Formula	Symmetry	Functional	Remark	Result	experiment
NaYS₂ (sodium yttrium sulfide)	R3̄m	DFT-r2SCAN	-	mh* along the heaviest direction 2.11 m₀; separation ΔE between the top valence band and the next lower band at the hole band edge 0.00 eV; hole Fermi surface complexity factor 2.8	-
Sr₂NbO₃N	Immm	a calculation of effective masses (r2SCAN on HSE06's structure, without spin-orbit coupling)	-	mh* along the heaviest direction 19.12 m₀; separation ΔE between the top valence band and the next lower band at the hole band edge 1.19 eV; smallest splitting between the lowest and next conduction bands near the conduction band minimum 1.07 eV; minimum splitting between the top two valence bands near the VBM 1.12 eV; energy separation between the CBM and the opposite-spin conduction band edge 0.00 eV; energy separation between the VBM and the opposite-spin valence band edge 0.00 eV	-
chalcopyrite manganese germanium diphosphide	-	DFT-r2SCAN	-	mh* along the heaviest direction 2.08 m₀; separation ΔE between the top valence band and the next lower band at the hole band edge 0.00 eV; smallest splitting between the lowest and next conduction bands near the conduction band minimum 0.10 eV; minimum splitting between the top two valence bands near the VBM 0.00 eV	-
Cd₂SbI	I4̄2d	r2SCAN+rVV10	-	mh* along the heaviest direction 0.98 m₀; separation ΔE between the top valence band and the next lower band at the hole band edge 0.26 eV; smallest splitting between the lowest and next conduction bands near the conduction band minimum 1.51 eV; minimum splitting between the top two valence bands near the VBM 0.00 eV; energy separation between the CBM and the opposite-spin conduction band edge 0.00 eV; energy separation between the VBM and the opposite-spin valence band edge 0.00 eV	-
Ca₂PCl	R3̄m	r2SCAN+rVV10	-	mh* along the heaviest direction 3.58 m₀; separation ΔE between the top valence band and the next lower band at the hole band edge 0.00 eV; smallest splitting between the lowest and next conduction bands near the conduction band minimum 1.64 eV; minimum splitting between the top two valence bands near the VBM 0.00 eV; limited conduction-band density-of-states mass 1.18 m₀	-
Ag₃HgAsO₄	P1	DFT-r2SCAN	-	mh* along the heaviest direction 4.19 m₀; separation ΔE between the top valence band and the next lower band at the hole band edge 0.71 eV; smallest splitting between the lowest and next conduction bands near the conduction band minimum 3.09 eV; minimum splitting between the top two valence bands near the VBM 0.59 eV; energy separation between the CBM and the opposite-spin conduction band edge 0.00 eV; energy separation between the VBM and the opposite-spin valence band edge 0.00 eV	-
thortveitite-type cadmium pyroarsenate	-	DFT-r2SCAN	-	mh* along the heaviest direction 8.88 m₀; separation ΔE between the top valence band and the next lower band at the hole band edge 0.48 eV; smallest splitting between the lowest and next conduction bands near the conduction band minimum 4.33 eV; minimum splitting between the top two valence bands near the VBM 0.31 eV; energy separation between the CBM and the opposite-spin conduction band edge 0.00 eV; energy separation between the VBM and the opposite-spin valence band edge 0.00 eV	-
Li₈TeO₆	R3̄	DFT-r2SCAN	-	mh* along the heaviest direction 7.82 m₀; separation ΔE between the top valence band and the next lower band at the hole band edge 2.33 eV; smallest splitting between the lowest and next conduction bands near the conduction band minimum 0.54 eV; minimum splitting between the top two valence bands near the VBM 2.13 eV	-
chalcopyrite copper iron sulfide	-	DFT-r2SCAN	-	mh* along the heaviest direction 2.37 m₀; separation ΔE between the top valence band and the next lower band at the hole band edge 0.07 eV; smallest splitting between the lowest and next conduction bands near the conduction band minimum 0.13 eV; minimum splitting between the top two valence bands near the VBM 0.00 eV	-
HgCdAsBr	Pmma	r2SCAN+rVV10	-	mh* along the heaviest direction 6.68 m₀; separation ΔE between the top valence band and the next lower band at the hole band edge 0.20 eV; smallest splitting between the lowest and next conduction bands near the conduction band minimum 0.83 eV; minimum splitting between the top two valence bands near the VBM 0.00 eV; energy separation between the CBM and the opposite-spin conduction band edge 0.00 eV; energy separation between the VBM and the opposite-spin valence band edge 0.00 eV	-
YZnPO	R3̄m	DFT-r2SCAN	-	mh* along the heaviest direction 5.148 m₀; separation ΔE between the top valence band and the next lower band at the hole band edge 0.00 eV; mean effective mass m* of the heavier charge carrier 0.87 m₀	-
WMo₂Te₆	R3m	a calculation of effective masses (r2SCAN on HSE06+D3's structure, without spin-orbit coupling)	or more	mh* along the heaviest direction 50 m₀	-
K3VO4	I-42m	DFT-r2SCAN	or more	mh* along the heaviest direction 50 m₀	-
NaMgSb	P4/nmm	DFT-r2SCAN	-	mh* along the heaviest direction 1.74 m₀; separation ΔE between the top valence band and the next lower band at the hole band edge 0.44 eV; smallest splitting between the lowest and next conduction bands near the conduction band minimum 0.00 eV; minimum splitting between the top two valence bands near the VBM 0.00 eV; largest r²SCAN effective mass of either carrier type along any direction 1.74 m₀	-
Ba₂BiNbO₆	Fm3̄m	DFT-r2SCAN	-	mh* along the heaviest direction 0.37 m₀; separation ΔE between the top valence band and the next lower band at the hole band edge 1.94 eV; smallest splitting between the lowest and next conduction bands near the conduction band minimum 0.11 eV; minimum splitting between the top two valence bands near the VBM 1.80 eV	-
α-NaFeO2-type SrHfN2	R-3m	DFT-r2SCAN	-	mh* along the heaviest direction 1.10 m₀; hole DOS mass 0.94 m₀; separation ΔE between the top valence band and the next lower band at the hole band edge 0.00 eV; minimum splitting between the top two valence bands near the VBM 0.00 eV; limited conduction-band density-of-states mass 0.77 m₀	-
cinnabar-type mercuric selenide	P3₂21	r2SCAN+rVV10	-	mh* along the heaviest direction 3.41 m₀; separation ΔE between the top valence band and the next lower band at the hole band edge 0.16 eV; smallest splitting between the lowest and next conduction bands near the conduction band minimum 1.88 eV; minimum splitting between the top two valence bands near the VBM 0.00 eV	HgSe (zinc blende, F-43m): hole mass 0.78 m_e
BaLaSbSe	F4̄3m	DFT-r2SCAN	-	mh* along the heaviest direction 0.86 m₀; separation ΔE between the top valence band and the next lower band at the hole band edge 0.00 eV; smallest splitting between the lowest and next conduction bands near the conduction band minimum 0.00 eV; minimum splitting between the top two valence bands near the VBM 0.00 eV; largest effective mass of either carrier type along any direction 0.86 m₀	-
Ba2BiSbO6	R-3	DFT-r2SCAN	-	mh* along the heaviest direction 0.82 m₀; separation ΔE between the top valence band and the next lower band at the hole band edge 1.16 eV; smallest splitting between the lowest and next conduction bands near the conduction band minimum 2.29 eV; minimum splitting between the top two valence bands near the VBM 1.07 eV; mean effective mass m* of the heavier charge carrier 0.81 m₀; mean effective mass ratio max(me*, mh*)/min(me*, mh*) 2.17	-
CdAs	Pbca	r2SCAN+rVV10	-	mh* along the heaviest direction 0.67 m₀; separation ΔE between the top valence band and the next lower band at the hole band edge 0.22 eV; smallest splitting between the lowest and next conduction bands near the conduction band minimum 0.46 eV; minimum splitting between the top two valence bands near the VBM 0.00 eV; mean effective mass m* of the heavier charge carrier 0.35 m₀; electron–hole directional contrast 4.0	-
SiSe2	Pna21	r2SCAN+rVV10	-	mh* along the heaviest direction 2.67 m₀; separation ΔE between the top valence band and the next lower band at the hole band edge 0.15 eV; smallest splitting between the lowest and next conduction bands near the conduction band minimum 0.00 eV; minimum splitting between the top two valence bands near the VBM 0.09 eV	-
Na₅BiO₅	C2/m	DFT-r2SCAN	-	mh* along the heaviest direction 18.86 m₀; separation ΔE between the top valence band and the next lower band at the hole band edge 0.11 eV; smallest splitting between the lowest and next conduction bands near the conduction band minimum 2.79 eV; minimum splitting between the top two valence bands near the VBM 0.00 eV; energy separation between the CBM and the opposite-spin conduction band edge 0.00 eV; energy separation between the VBM and the opposite-spin valence band edge 0.00 eV	-
AuInSnTe4	I-4	r2SCAN+rVV10	-	mh* along the heaviest direction 0.49 m₀; hole DOS mass 0.86 m₀; separation ΔE between the top valence band and the next lower band at the hole band edge 0.00 eV; minimum splitting between the top two valence bands near the VBM 0.00 eV	-
BaCd₂P₂	P3̄m1	DFT-r2SCAN	-	mh* along the heaviest direction 0.70 m₀; separation ΔE between the top valence band and the next lower band at the hole band edge 0.00 eV; smallest splitting between the lowest and next conduction bands near the conduction band minimum 0.02 eV; minimum splitting between the top two valence bands near the VBM 0.00 eV; energy separation between the CBM and the opposite-spin conduction band edge 0.00 eV; energy separation between the VBM and the opposite-spin valence band edge 0.00 eV	-